Calculated properties

SrCu2O3 (space group Cmmm) by r2SCAN+U -> site magnetic moment (max.) 0.59 μ_B, magnetic polarization J 0.00 T, energy of the lowest non-ferromagnetic order relative to the ferromagnetic state -167 meV per magnetic atom
trigonal CaV2W4S12 (space group P-31m) by HSE06 -> theoretical energy gap 1.26 eV
cubic BeAl2S4 (space group Fd-3m), temperature: 300, mass of: Al, mass: 52.0 by Boltzmann equation in the hybrid HSE06, with Al's mass set to 52 -> average lattice thermal conductivity at 300 K from the Boltzmann transport equation (HSE06, mass of one element changed) 12.58 W m⁻¹ K⁻¹, largest eigenvalue of the κl tensor at 300 K (Peierls–Boltzmann equation, HSE06, mass of one species rescaled) 12.58 W m⁻¹ K⁻¹, lattice thermal conductivity along the least conductive direction at 300 K (BTE, HSE06, atomic mass of one element changed) 12.58 W m⁻¹ K⁻¹, phonon thermal conductivity anisotropy (highest/lowest direction) at 300 K from the Boltzmann equation in HSE06, with mass substitution on one element 1.00, isotopically pure κ_lat at 300 K (orientational average, phonon BTE, HSE06, mass substitution on one element) 12.66 W m⁻¹ K⁻¹, phonon ⟨Γ/ω⟩ at 300 K (HSE06, BTE, modified mass for one element) 0.96 %
Ti2SnB (space group P63/mmc) by r²SCAN -> mean atomic volume 16.0 Å^3/atom
orthorhombic BiSc5Se4 (space group Immm) by r²SCAN -> modulus of rigidity (G) 43 GPa, Young's modulus E 109 GPa
hexagonal Zr2Te3 (space group P63/mmc) by vdW-DF-cx -> theoretical energy gap 0.00 eV
rhombohedral LiTaO2 (space group R-3m) by r2SCAN+rVV10, from the optical spectrum -> plasma frequency of the conduction electrons 4.84 eV
orthorhombic AgGaTeS (space group Pna21), temperature: 900, bands: hse06, carriers: electrons, doping: 19 by phonons at Γ and the response to a field (r2SCAN) -> low-frequency dielectric constant used as input to AMSET 10.7, effective polar optical phonon energy 29 meV
orthorhombic GdLuO3 (space group Pba2) by Boltzmann equation in r2SCAN -> relative coherence contribution to the lattice thermal conductivity at 300 K (BTE, r2SCAN) 8.07 %, r2SCAN BTE mode-averaged phonon linewidth normalized by frequency at 300 K 1.48 %
TlBiO2 (space group Pm) by HSE06 with spin-orbit coupling -> HSE06 spin splitting at the conduction band minimum 184 meV, CBM k-linear spin-splitting strength (HSE06+SOC) 1.66 eV Å, Rashba contribution to the spin texture at the conduction band edge (HSE06) 40 %, single-axis share of the spin texture at the conduction band minimum in HSE06 69 %, HSE06 overall share of conduction-band-edge spins along a single axis 67 %, valley splitting at the valence band maximum (HSE06) 0.000 meV
orthorhombic YTh2As2Se (space group Immm) by r2SCAN+rVV10 -> enthalpy of formation -1.74 eV/atom
AgAl (space group P-6m2) by r2SCAN, for the best-conducting or the mean polarisation -> lowest plasmon energy for the most conductive or the average polarisation 12.64 eV